First-principles data

According to harmonic transition-state theory on rev-vdW-DF2, the dissociation of adsorbed MoI4 into adsorbed MoI3 and I on Mo/N-terminated β-Mo2N(001) (remark: this method missed its lab check on barriers; the program warned about an electronic state; it probably has a faster way to split; no saddle, as the path falls straight to the products; a reactant or product has no intact minimum; further bonds break past the saddle) has a log10 of the backward rate constant in s⁻¹ (300 °C, per site at unit coverages) of 10.2. According to harmonic transition-state theory on r2SCAN+rVV10//rev-vdW-DF2, the reaction AlH2(acac)* → AlH(acac)* + H* on Al-terminated NiAl(100) (acac: acetylacetonate) (remark: the same calculation in rev-vdW-DF2 missed its lab check on barriers) has a log10 of the backward rate constant in s⁻¹ (300 °C, per site at unit coverages) of 10.3 and a log10 of the reaction probability per collision from the gas (300 °C) of 0.0. At the harmonic transition-state theory on r2SCAN+rVV10//rev-vdW-DF2 level, CCO(a) → C2(a) + O(a) on the Mo(321) surface with a preadsorbed oxygen density of 18.9 atoms/nm² (slab area 1.11 × 10⁻¹⁴ cm² per cell) (remark: the same calculation in rev-vdW-DF2 missed its lab check on clean surfaces' barriers; the surface itself rearranges; the layer rearranges into a higher form than its reference, and a lower one may exist; an adsorbed state may be short-lived; the layer has a lower arrangement that the search missed; the barrier may be too high, as the path starts above the reactants' lowest state; counts from the reactant's rearranged layer; the top may be too high, as its layer is in a higher form than the reactant's; may include a further rebuilding of the surface) shows a log10 of the backward rate constant in s⁻¹ (300 °C, per site at unit coverages) of -9.0. According to harmonic transition-state theory on r2SCAN+rVV10//rev-vdW-DF2, the reaction TiCp2* → Ti(cyclo[CCHCHCHCH])(Cp)* + H* on Si-terminated TiSi(210) (axes b < c < a) (remark: the same calculation in rev-vdW-DF2 missed its lab check on barriers; an adsorbate's ring lies on the surface, and has nearly left its metal) has a log10 of the backward rate constant in s⁻¹ (300 °C, per site at unit coverages) of 6.4. According to harmonic transition-state theory on rev-vdW-DF2, the elementary step SiHCl3* → SiHCl2* + Cl* on the Si termination of tetragonal MoSi2(112) at 14.5 nm⁻² F precoverage (slab area 1.24 × 10⁻¹⁴ cm² per cell) (remark: this method missed its lab check on clean surfaces' barriers; the surface itself rearranges; the layer rearranges into a higher form than its reference, and a lower one may exist; an adsorbed state may be short-lived; the layer has a lower arrangement that the search missed; may include a further rebuilding of the surface) has a log10 of the backward rate constant in s⁻¹ (300 °C, per site at unit coverages) of -8.7. At the harmonic transition-state theory on RPBE//rev-vdW-DF2 level, the reaction IrCp(CO)* → Ir(CO)* + (Cp)* on Ir(100) shows a log10 of the backward rate constant in s⁻¹ (300 °C, per site at unit coverages) of 0.4. At the harmonic transition-state theory on RPBE//rev-vdW-DF2 level, the dissociation step *Rh(CH2CHCH2)3 → *Rh(CH2CHCH2)2 + *CH2CHCH2 on the (100) facet of Rh (remark: the path may not begin at the reactant's pose; it probably has a faster way to split; the saddle is mainly another motion than the bond's breaking) shows a log10 of the backward rate constant in s⁻¹ (300 °C, per site at unit coverages) of 4.4 and a log10 of the reaction probability per collision from the gas (300 °C) of 0.0. At the harmonic transition-state theory on r2SCAN+rVV10//rev-vdW-DF2 level, the reaction Ru(C6H6)(tmm)* + O* → Ru(cyclo[CCHCHCHCHCH])(tmm)* + OH* on Ru(0001) (tmm: trimethylenemethane) (remark: the same calculation in rev-vdW-DF2 missed its lab check on barriers; an adsorbate's ring lies on the surface, and has nearly left its metal) shows a log10 of the backward rate constant in s⁻¹ (300 °C, per site at unit coverages) of -25.3. According to harmonic transition-state theory on RPBE//rev-vdW-DF2, the dissociation of adsorbed CH3CH2CH2CH3 into adsorbed CH3CH2CH2CH2 and H on the Al/Ru-terminated RuAl(110) surface has a log10 of the backward rate constant in s⁻¹ (300 °C, per site at unit coverages) of 7.5 and a log10 of the reaction probability per collision from the gas (300 °C) of -11.4. According to harmonic transition-state theory on r2SCAN+rVV10//rev-vdW-DF2, the reaction acac* → CH3CCHC(CH3)O* + O* on Al/Cu-terminated θ-CuAl2(101) (acac: acetylacetonate) (remark: the same calculation in rev-vdW-DF2 missed its lab check on barriers; the surface itself rearranges) has a log10 of the backward rate constant in s⁻¹ (300 °C, per site at unit coverages) of 0.7. According to harmonic transition-state theory on optB88-vdW//rev-vdW-DF2, the reaction Si2H6* → SiH3SiH2* + H* on Si-terminated PtSi(011) (axes b < a < c) precovered with 6.3 Cl per nm² (slab area 1.58 × 10⁻¹⁴ cm² per cell) (remark: the same calculation in rev-vdW-DF2 missed its lab check on clean surfaces' barriers; the surface itself rearranges) has a log10 of the backward rate constant in s⁻¹ (300 °C, per site at unit coverages) of 11.3. At the harmonic transition-state theory on r2SCAN+rVV10//rev-vdW-DF2 level, the surface step SiCl3OC(CH3)(CHC(CH3)(O))* → SiCl2OC(CH3)(CHC(CH3)(O))* + Cl* on the Co/Si-terminated CoSi2(110) surface (remark: the same calculation in rev-vdW-DF2 missed its lab check on barriers; DFT didn't follow the whole path) shows a log10 of the backward rate constant in s⁻¹ (300 °C, per site at unit coverages) of -0.1 and a log10 of the reaction probability per collision from the gas (300 °C) of 0.0. At the harmonic transition-state theory on optB88-vdW//rev-vdW-DF2 level, the decomposition of SiH2Cl2* into SiHCl2* and H* over Si-terminated C54 TiSi2(111) with C6H6 preadsorbed at 1.7 × 10¹⁴ cm⁻² (slab area 1.82 × 10⁻¹⁴ cm² per cell) (remark: the same calculation in rev-vdW-DF2 missed its lab check on clean surfaces' barriers) shows a log10 of the backward rate constant in s⁻¹ (300 °C, per site at unit coverages) of 7.8 and a log10 of the reaction probability per collision from the gas (300 °C, if the layer doesn't block it) of 0.0. According to harmonic transition-state theory on optB88-vdW//rev-vdW-DF2, the reaction Hf(NH2)(Cp)* + H* → Hf(NH2)* + CpH* on Hf/N-terminated HfN(100) (remark: the same calculation in rev-vdW-DF2 missed its lab check on barriers; close to its periodic image, so may depend on the cell's size; only an estimate, as no saddle converged) has a log10 of the backward rate constant in s⁻¹ (300 °C, per site at unit coverages) of 11.4. According to harmonic transition-state theory on optB88-vdW//rev-vdW-DF2, acac loss from adsorbed Zn(C2H5)(acac), giving Zn(C2H5)* + acac*, on Pt(111) (acac: acetylacetonate) (remark: the same calculation in rev-vdW-DF2 missed its lab check on barriers) has a log10 of the backward rate constant in s⁻¹ (300 °C, per site at unit coverages) of 13.1 and a log10 of the reaction probability per collision from the gas (300 °C) of 0.0. At the harmonic transition-state theory on RPBE//rev-vdW-DF2 level, the reaction Si3H8* + Cl* → SiH3SiH2SiH2* + HCl* on Ni-terminated δ-Ni2Si(100) (axes b < a < c) precovered with 5.7 Cl per nm² (slab area 1.05 × 10⁻¹⁴ cm² per cell) (remark: an adsorbed state may be short-lived; an adsorbate has partly split; the barrier may be too high, as the path starts above the reactants' lowest state; the layer rearranges into a higher form than its reference, and a lower one may exist; close to its periodic image, so may depend on the cell's size) shows a log10 of the backward rate constant in s⁻¹ (300 °C, per site at unit coverages) of -5.3.